DFT results

SrAu2SiSe4 [I222]; r²SCAN+rVV10; hydrostatic pressure coefficient of the energy gap: -212 meV/GPa; computed band gap volume deformation potential: 6.65 eV; computed derivative of the smallest direct gap with respect to ln V: 6.52 eV; bulk modulus: 31.4 GPa
spinel Lu2CdSe4; r²SCAN+rVV10; volume per atom: 27.1 Å³/atom
Mn3FeCl8 [C2/m]; r²SCAN+U+rVV10; conduction-band mass along the layers: 3.2 m₀; electron DOS effective mass: 8.1 m₀; 300 K effective density of conduction-band states N_C: 5.8e+20 cm^-3; energy separation to the next conduction band of the same spin: 0.18 eV; effective mass of holes: 9.8 m₀; in-plane effective mass of holes: 6.6 m₀
BiGeTe3 [C2/m]; r²SCAN+rVV10; bare plasma frequency ω_pl: 0.64 eV; root-mean-square Fermi velocity: 3.54 ×10⁵ m/s; product of resistivity and mean free path: 489 ×10⁻¹⁶ Ω m²; smallest principal plasma frequency: 0.38 eV; ħω_p (max): 0.96 eV; resistivity scaling figure of merit ρλ for the best axis: 249 ×10⁻¹⁶ Ω m²